Computed values

Within GGA-PBEsol, Pd$_2$PuSi$_2$ (I4/mmm) (biaxially strained by +2.4% in the (110) plane) is found to have a lattice constant a of 4.016 Å, a lattice constant c of 10.49 Å, a density of 10.08 g/cm³, a mean distance to the nearest neighbour of 2.540 Å, a shortest distance from Si to its first shell of neighbours of 2.376 Å and a longest distance from Si to its first shell of neighbours of 2.468 Å.

Within GGA-PBEsol, Ge$_4$NbRu$_5$ (P4/mmm) is found to have an elastic constant C33 of 371.1 GPa, an elastic constant C44 of 56.70 GPa, a Poisson's ratio (Hill average) of 0.355, a longitudinal speed of sound in a polycrystal of 5.737 km/s, a transverse speed of sound in a polycrystal of 2.718 km/s and an elastic Debye temperature of 379.1 K.